When wurtzite CdS [P63mc] is calculated with DFT-PBE, the hole mass (harmonic mean over directions) is 0.329 m_e. In the lab, CdS (P63mc) shows a hole mass of 0.8 m_e (300 K).

We ran WC on In2Ga3AlN6 [P3m1] and found that its calculated smallest direct gap is 0.675 eV.

We ran rVV10 on ordered SnS0.5Se0.5 [Pmn21] and found that its energy of formation is -0.54 eV/atom.

When PbSiPAs [R3m] is calculated with PBE+D3(BJ) (remark: doubtful), the hole mass (harmonic mean over directions) is 0.436 m_e.

When Be15Dy6Mn8 [R3m] is calculated with DFT-PBE, the volume is 13.4 Å³/atom.

We ran DFT-PBE on CuZnO2 [C2/m] and found that its energy of formation is -0.80 eV/atom.

We ran rev-vdW-DF2 on AlGa3P2Sb2 [Cm] and found that its energy of formation is -0.01 eV/atom.

We ran revTPSS on Mn3Co3Ga2 [P-4m2] (remark: doubtful: it includes the strain energy of another functional's geometry) and found that its energy of formation is -0.16 eV/atom.